First-principles data

a dielectric-dependent hybrid with spin–orbit coupling predicts that β-AlIn0.25Ga0.75O3/β-Al0.5In0.25Ga1.25O3 on β-Al0.5In0.25Ga1.25O3(−201) has a conduction band offset ΔE$_{c}$ (positive if lower in the first layer) of -0.342 eV, a calculated band gap of the first layer of 5.675 eV and a calculated band gap of the second layer of 5.127 eV.
a dielectric-dependent hybrid with spin–orbit coupling predicts that the Sr$_{0.5}$Ca$_{0.5}$HfO$_{3}$/LaAl$_{0.25}$Sc$_{0.75}$O$_{3}$ heterojunction grown on Sr$_{0.5}$Ca$_{0.5}$HfO$_{3}$(001) (remark: this method failed a lab check: barrier for electrons) has a conduction band offset ΔE$_{c}$ (positive if lower in the first layer) of 0.219 eV.